Computed values

At the revPBE level, the (100) surface of Ga2AlNP2 [Imm2] (7.3 Å film) (remark: doubtful: it includes the strain energy of another functional's geometry) shows a surface energy of 0.69 J/m2.
At the LDA level, a neutral H interstitial in La2NiSi3 [P-6m2] (24-atom cell, from the pure elements) shows a formation energy of -0.65 eV.
According to SevenNet-l3i5 (machine-learned potential), orthorhombic ordered Sr1.5Ca1.5NbO4 [Fmmm] has a volume of 14.5 Å³/atom.
According to PBEsol, the (100) surface of CoNiAl2 [P21] (13.7 Å film) has a density of states within about 0.2 eV of the Fermi level of 0.667 states/eV per atom.
At the MACE-MPA-0 (machine-learned potential) level, monoclinic ordered Lu3Ta0.5Nb0.5O7 [C2/m] shows a highest zone-centre vibration of the computed cell of 934.1 cm⁻¹.
According to PET-OMat-S (machine-learned potential), ScGa3In2N6 [Pm] (remark: doubtful: the cell and its end members may not have kept one structure) has an energy of mixing from Sc2InN3 and Ga2InN3 in the P21/m structure of 79.24 meV/atom.
According to SevenNet-l3i5 (machine-learned potential), orthorhombic HInO2 [Pmn2_1] has a formation energy of -1.39 eV/atom.
According to Stillinger-Weber (force field), monoclinic ordered Cd0.5Zn0.5S0.25Se0.75 [Pm] has a shear modulus (Hill average) of 34.13 GPa, a Young's modulus (Hill average) of 87.14 GPa, a highest zone-centre vibration of the computed cell of 417.4 cm⁻¹, a Poisson's ratio (Hill average) of 0.277, a longitudinal speed of sound in a polycrystal of 4.563 km/s and a transverse speed of sound in a polycrystal of 2.536 km/s.